formula, symmetry, case, functional, remark, result
C, Fd-3m, "interstitial C next to interstitial H, in its lowest form at each charge", hybrid DFT (HSE06), -, "defect relaxation volume in charge state -1 at E_F = E_VBM 12.8 Å^3; Ω_rel for q = -1 with E_F at the conduction-band minimum 11.9 Å^3; lower bound over defect orientations of the formation energy change per unit tensile biaxial strain in the (001) plane, charge -1, Fermi level at VBM -866 meV/%; biaxial strain coefficient of the defect formation energy ((001) plane, tensile positive), highest value over all orientations, charge state -1, Fermi energy at the valence-band edge -245 meV/%; strain derivative of the defect formation energy for uniaxial stress along [110] (tensile strain positive), charge state -1, E_F at the VBM, minimum over defect orientations -451 meV/%; max ∂E_form/∂ε for [110] uniaxial stress, tension positive, maximum taken over orientations, charge state q = -1, ε_F = VBM -106 meV/%"
reaction CH₂C(CH)CH₂* + O* → CH₂C(C)CH₂* + OH* on the Mo(111) surface, -, -, harmonic transition-state theory on rev-vdW-DF2, this method missed its lab check on barriers, log10 of the forward reaction rate per site in s⁻¹ at unit coverages and 200 °C 5.3; log10 of the forward reaction rate per site in s⁻¹ at unit coverages and 300 °C 6.7; log10 of the forward reaction rate per site in s⁻¹ at unit coverages and 400 °C 7.7; log10 of the reverse reaction rate per site in s⁻¹ at unit coverages and 300 °C 7.4
Ru(tmm) adsorbed on Ru(10-15), -, tmm: trimethylenemethane, optB88-vdW//rev-vdW-DF2, the same calculation in rev-vdW-DF2 missed its lab check, "formation energy relative to Ru(s), CH₄(g) and H₂(g) 2.38 eV"
MoSi₂ (molybdenum disilicide), I4/mmm, "randomly placed interstitial O atoms, 12.2 per 100 lattice sites", DFT (PBEsol), "a cell changed shape, which a film might not allow; not fully relaxed", typical O–O NN distance 2.61 Å; typical nearest-neighbor distance from O to Mo 2.11 Å; typical nearest-neighbor distance from O to Si 1.76 Å; typical Mo–Mo NN distance 3.10 Å; typical nearest-neighbor distance from Mo to Si 2.50 Å; typical Si–Si NN distance 2.55 Å
Rh, Fm-3m, "S trapped at a vacancy, vacancies in equilibrium, under 1 bar of S2, if no compound forms", RPBE on rescaled r2SCAN geometries, not checked against measurements, log10 of the equilibrium concentration of dissolved S in atoms per host atom at 100 °C -12.7; log10 of the equilibrium concentration of dissolved S in atoms per host atom at 400 °C -8.6; log10 of the equilibrium concentration of dissolved S in atoms per host atom at 800 °C -6.6
Ta (tantalum), Im-3m, Fe on a lattice site, DFT (PBEsol), this method missed its lab check, "relaxation volume ΔV_rel -7.8 Å^3; strain derivative of the formation energy under tensile biaxial strain in the (110) plane 97 meV/%; ∂E_form/∂ε for [100] uniaxial loading with free lateral relaxation, tensile strain positive 27 meV/%"
reaction HF + Ti(OH)₃(OHf(OH)₃) → HfF(OH)₃ + Ti(OH)₄ in aqueous solution, -, "undissociated molecules at 1 mol/L in pure water, no explicit solvent", PBE0-D3(BJ)/SMD//B3LYP-D4, checked against only a few measurements; the continuum hydrates HF too weakly, Gibbs free energy of reaction at 25 °C -37.7 kJ mol⁻¹
non-crystalline InGaZnO₄ formed by cooling at 3 kelvin per picosecond, -, "O atom (bonded to 1 Ga and 3 Zn; 3.10 Å from the defect) at an O vacancy holding one H (charge -1; as H on metal; the missing O was bonded to 2 Ga and 1 Zn; nearest metals Ga at 1.6 Å, Zn at 1.7 Å, Ga at 2.1 Å, Ga at 3.1 Å and Zn at 3.5 Å)", HSE06 on r2SCAN geometries, "such values missed their lab check; a learned potential made the glass; it may ionize in a larger cell; metals trap two of the electrons, and in HSE06 such forms are almost never as stable as charge +1; the sign means little, as η is near 1", ¹⁷O quadrupolar coupling constant C_Q 1.92 MHz
gas-phase dissociative ionization e⁻ + HfCpMe → HfCp⁺ + CH3 + 2 e⁻, -, -, ωB97M-V//ωB97X-D3(BJ), not checked against measurements; spin-contaminated; a ground state's spin is unsure, "E_th (thermochemical, 0 K) 9.11 eV"
formation of [As(H₃SiO₄)(OH)₂] and H₂O from [As(OH)₃] and H₄SiO₄ in aqueous solution, -, "ligand, in any protonation state: silicate", r2SCAN-D4/SMD//B3LYP-D4 with 12 explicit outer waters, "not checked against measurements, and ωB97M-V/SMD's mean absolute error on binding constants is 1.8 log units; a structure keeps a stray imaginary mode", log_10 K (25 °C) -0.2
porous carbon-doped oxide (SiCOH) with a methyl-to-silicon ratio of 2:3 (Si₂₇C₁₈O₄₅H₅₄ supercell), -, "reaction Si-O + NH3 → Si-NH2 + H-O of one molecule with one Si-O bond, at one 1.62 Å bond picked as typical, with the attacked Si bonded to 3 O and 1 C, and the leaving O to 2 Si at an angle of 141° to the bond", transition-state theory on r2SCAN+rVV10, not checked against measurements; the glass is a bond-switching model; may be several orders of magnitude too high; no tunnelling or back reaction, "log₁₀ k (k in s⁻¹, from the reactant complex, 25 °C) -19.6; lg r at 25 °C (reaction frequency r per bond in s⁻¹, gas uptake equilibrated at 1 bar) -21.4"
clean tungsten (110) surface, -, "MoO2Cl2 adsorbed on a full inhibitor layer of acetic acid (bound by AcOH → C2H3O2* + ½ H2; 7.4 per nm²), 1.48 nm² cell", r2SCAN+rVV10, "not checked against measurements; the adsorbed precursor is ionized, so this holds only at about one per cell", E_ads of the molecule (negative = bound) -0.83 eV
wurtzite ZnO, P63mc, "Li on Zn's site next to a vacancy of Zn, charge -2, spin 1/2, about C1 symmetry, nucleus: Zn with 4 O at 1.93 to 1.98 Å, 1.97 Å from the atom with the most spin", DD-PBE0 on HSE06 geometries, the isotropic part lacks core polarization, isotropic hyperfine coupling constant of ⁶⁷Zn -20.2 MHz; axial component (A∥ − A_iso)/2 of the ⁶⁷Zn hyperfine tensor 2.21 MHz
gaseous ZnMe(nBu), -, name: butyl(methyl)zinc, B2GP-PLYP-D3(BJ)//ωB97X-D3(BJ), not checked against measurements, adiabatic ionization potential 8.28 eV
a free-standing (010) film of 4 cation layers cut from polar orthorhombic (Pca21) Hf0.5Zr0.5O2, -, "polar axis c, Hf and Zr in alternate planes, with 2 H2O taken up on each face per 27 Å² cell", PBEsol on r2SCAN+rVV10 geometries, not checked against measurements, "formation energy relative to monoclinic P21/c bulk and gas-phase H₂O at 0 K -5.1 meV per cation; polymorph energy of the bulk from which the slab was cut, measured from the monoclinic (P21/c) bulk 55.2 meV per cation"
an isolated pair of neutral In and Ta atoms, -, "lowest electronic state found, head-on collision, by centre-of-mass energy", scalar-relativistic ωB97M-V, "not checked against measurements; lacks spin-orbit coupling, which matters here", closest-approach distance at 1 eV 2.199 Å; closest-approach distance at 3 eV 2.051 Å; closest-approach distance at 10 eV 1.802 Å; closest-approach distance at 30 eV 1.533 Å; closest-approach distance at 100 eV 1.232 Å
Al₂O₃ in non-crystalline form, -, "reaction Al-O + CH3OH → Al-OCH3 + H-O of one molecule with one Al-O bond, mean over 3 typical bonds", rev-vdW-DF2 on r2SCAN+rVV10 geometries, the same calculation in r2SCAN+rVV10 missed its lab check on reaction energies; a learned potential made the glass; the search is unsure in glasses with a metal; many such bonds gave no path; at some sites the attacked bond doesn't fully break; at some sites it includes a lasting rearrangement of the glass, reaction energy relative to the gas-phase molecule and the pristine glass (negative = exothermic) 3.39 eV
La3Ta2N6, I4/mmm, r2SCAN structure, LAK + Boltzmann transport with a constant relaxation time, "the same calculation in r2SCAN missed its lab check on Hall coefficients for a constant mean free path; so anisotropic that a polycrystal's value can lie far from the mean; numerically unsure, as it hardly conducts in one direction", "ordinary low-field Hall coefficient R_H for B ∥ a at 295 K (negative for electrons) -9.06 ×10⁻¹⁰ m³/C; R_H (ordinary, B → 0, B ∥ c, T = 295 K, negative if electron-like) -14.1 ×10⁻¹⁰ m³/C; ordinary Hall effect (OHE) coefficient averaged over orientations at 295 K (weak field, negative for electrons) -10.7 ×10⁻¹⁰ m³/C"
rutile titanium dioxide, P4₂/mnm, "Ti-site Fe, charge +2, spin 2, about Cs symmetry, nucleus: O with 1 Fe at 1.85 Å and 2 Ti at 1.97 to 1.99 Å, 1.85 Å from the atom with the most spin", hybrid DFT (HSE06), -, ¹⁷O principal hyperfine coupling constant (smallest in magnitude) -1.12 MHz; ¹⁷O HFC principal value A_ii (second largest in magnitude) -3.05 MHz; largest-magnitude principal value of the ¹⁷O hyperfine tensor 9.06 MHz; A_iso^core(¹⁷O) -1.34 MHz
Mo(PF3)6 adsorbed on Mo/N-terminated β-Mo2N(001), -, -, r2SCAN+rVV10//rev-vdW-DF2, the same calculation in rev-vdW-DF2 missed its lab check, "binding energy to the surface (negative if bound) -0.91 eV; E_f (vs. Mo(s), HF(g), PH₃(g), H₂(g)) -13.65 eV"
silicon (100)-(2×1) surface with one OH group and one hydrogen atom per dimer and the groups lined up on one side of the row, -, "band of the Si-O stretch of OH bonded to Si (one mode per cell) at the reacting site before the step O-H* + SiMe3(NMe2) → O-SiMe3* + HNMe2, 1.2 nm² cell", DFT (PBEsol), -, harmonic normal-mode frequency 790 1/cm
"SiC/δ-Ni₂Si(100) (Ni-terminated, axes b < a < c)", -, -, r2SCAN+rVV10//rev-vdW-DF2, the same calculation in rev-vdW-DF2 missed its lab check; the surface itself rearranges, "ΔE_f (vs. CH₄(g), SiH₄(g), H₂(g)) 2.03 eV"
B31 nickel monosilicide, -, -, RPBE + Boltzmann transport, the same calculation in r2SCAN missed its lab check, "λ_a at 295 K, electron mean free path from (ρλ)_a/ρ_ph,a 11.1 nm; b-axis electron mean free path at 295 K, ρλ/ρ_ph 12.2 nm; electron mean free path λ along c at 295 K, from the ρλ product and the phonon-limited resistivity 14.1 nm; current-weighted average electronic mean free path in the a direction at 295 K 11.8 nm; b-axis electron mean free path at 295 K (current-weighted average) 13.0 nm; electron mean free path along [001], weighted by contribution to the current, at 295 K 14.4 nm"
CCC adsorbed on the Si-terminated TiSi(210) surface (b < c < a), -, -, rev-vdW-DF2, this method missed its lab check, formation energy relative to CH₄(g) and H₂(g) 4.86 eV
a-Ta₂O₅ slab with 4.7 surface OH per nm², -, "reaction O-H* + Hf(NMe2)4 → O-Hf(NMe2)3* + HNMe2 (Hf(NMe2)4 = tetrakis(dimethylamido)hafnium) at a full inhibitor layer of butylphosphonic acid (bound by BuPO3H2 + OH* → PC4H10O3* + H2O; 4.7 per nm²), less one molecule per cell,, 1.27 nm² cell, gas at 10 Pa", transition-state theory on rev-vdW-DF2//r2SCAN+rVV10, "not checked against measurements; a lower path may exist; from a constrained structure, not a true saddle; one patch of a glass that a learned potential made; the final products' energy is unknown; the reference layer relaxed to a lower form; the slab has a lower form; with estimated vibrations", "log10 of the net turnover frequency in s⁻¹ at 150 °C, neglecting competing reactions -59.2; log10 of the net turnover frequency in s⁻¹ at 250 °C, neglecting competing reactions -48.8; log10 of the net turnover frequency in s⁻¹ at 350 °C, neglecting competing reactions -41.7"
"Mo native oxide, modeled as a-MoO₃ with 4.1 OH/nm²", -, "reaction Ru(dmbd)(CO)3 → C9H9O3Ru* + H* (by C-H scission; Ru(dmbd)(CO)3 = tricarbonyl(2,3-dimethylbutadiene)ruthenium), 1.46 nm² cell, gas at 10 Pa", transition-state theory on optB88-vdW//r2SCAN+rVV10, "r2SCAN+rVV10 missed its lab check on sticking probabilities; a by-product's leaving isn't counted; an electron probably moves on adsorption; from a constrained structure, not a true saddle; one patch of a glass that a learned potential made; the product can fall back, so it assumes a further step that takes 1 s; with estimated vibrations", "log10 of the net turnover frequency in s⁻¹ at 150 °C, neglecting competing reactions -7.3; log10 of the net turnover frequency in s⁻¹ at 250 °C, neglecting competing reactions -8.7; log10 of the net turnover frequency in s⁻¹ at 350 °C, neglecting competing reactions -9.7; log10 of the net turnover frequency in s⁻¹ at 450 °C, neglecting competing reactions -10.4"
aqueous [TiO(H₂PO₄)₂(H₂O)₃] complex, -, "distorted octahedral, singlet, ligand bound by 2 phosphoryl O, protonated at phosphoryl O ×4; ligand, in any protonation state: phosphate", B3LYP-D4/C-PCM with no outer waters, -, highest normal-mode frequency (harmonic) 3822 1/cm
HfSiO₄ (hafnium silicate), I4₁/amd, "Si on the Hf site, in its lowest form at each charge", DD-r2SCAN, not checked against measurements, "(0/−) charge transition level above the VBM 6.06 eV; d(E_T − E_V)/dp, 0/-1 level 74 meV/GPa; pressure derivative of the (0/-1) level depth below the conduction-band minimum -50 meV/GPa"
the aqueous cleavage of the Si-N bond of Si(NHSiH3)2(OH)-NHSiH3 (a cluster model of silicon nitride) by water (helped by NH3), -, "3 further explicit waters, etchant at 1 mol/L, associative path", PBE0-D3(BJ)/SMD//B3LYP-D4, this method missed its lab check, "relative Gibbs energy of the pre-reactive complex (25 °C, separated reactants as zero) 12.8 kJ mol⁻¹; ΔG‡(TS1) vs. separated reactants (Si–O formation, 25 °C) 63.1 kJ mol⁻¹; relative Gibbs energy of intermediate 1 (adduct, 25 °C, separated reactants = 0) 60.1 kJ mol⁻¹; TS2 free energy referenced to the free reactants (H-transfer step, T = 25 °C) 62.4 kJ mol⁻¹; Gibbs energy ΔG of the 2nd intermediate (addition complex) relative to the infinitely separated reactants at 25 °C 60.2 kJ mol⁻¹; Gibbs free energy of TS3 (H transfer) relative to the separated reactants at 25 °C 66.2 kJ mol⁻¹"
"single Ga atom on S-deficient freestanding monolayer 1T-TiS₂, with a closest pair of S atoms removed from the top and bottom surfaces", -, where it lands, r2SCAN+rVV10, this method missed its lab check, out-of-plane distance from the centre plane of the sheet 3.17 Å
gas-phase reaction LaCl2(OtBu) → LaCl2 + OtBu, -, -, ωB97M(2)//PBE0-D3(BJ), not checked against measurements, BDE_298 500.6 kJ mol⁻¹
α-cristobalite SiO2(101) with 4.9 single silanols per nm², -, "reaction O-Hf(C5H5)(NMe2)2* + NH3 → O-Hf(NH2)(NMe2)2* + CpH (co-reactant's ligand exchange; following O-H* + HfCp(NMe2)3 → O-Hf(C5H5)(NMe2)2* + HNMe2; the grafted Hf is bonded to one O of the surface), 1.63 nm² cell", RPBE//r2SCAN+rVV10, not checked against measurements, "adsorption energy of the reactant before it reacts (negative values mean binding) -0.33 eV; net reaction energy including product desorption, from separated reactants to separated products 0.37 eV; reaction energy from separated reactants to separated products, best site found 0.10 eV; pre-desorption reaction energy, from separated reactants to adsorbed products 0.52 eV; energy required to desorb the gaseous product -0.14 eV"